DFT results

Q: What does HSE06@PBE give for the (100) face of TeSe5 (space group C2) (t_film = 5.3 Å)?
A: The computed smallest direct gap is 1.516 eV.

Task: estimate the HSE06 hybrid DFT result for the (010) surface of CsHgBrI2 (space group P21/m) (16.8 Å film).
Answer: computed smallest direct gap 3.346 eV

Task: estimate the r2SCAN+D3(BJ) result for a two-dimensional structure of ZrTeHI (space group R3m) (N = 2 layers).
Answer: computed smallest direct gap 0.881 eV

Q: What does HSE12s give for the (11-20) face of Mg2Cd3S4Se (space group R3m) (t_film = 8.2 Å)?
A: The computed smallest direct gap is 3.034 eV.

Task: estimate the rVV10 result for a two-dimensional structure of MgB2F8 (space group C2/m) (N = 2 layers).
Answer: computed smallest direct gap 7.738 eV

Q: What does HSEsol give for the (101) surface of BaSr2Sc2O6 (space group I4/mmm) (8.0 Å film)?
A: The computed smallest direct gap is 4.236 eV.

Q: What does HISS+SOC give for the (001) face of YAgSnTe3 (yttrium silver tin telluride) (space group P2_1/m) (t_film = 9.4 Å)?
A: The computed smallest direct gap is 2.126 eV.

Task: estimate the DFT (PBEsol) result for Mg2Cd3S5 (magnesium cadmium sulfide) (space group I-4m2).
Answer: computed smallest direct gap 1.768 eV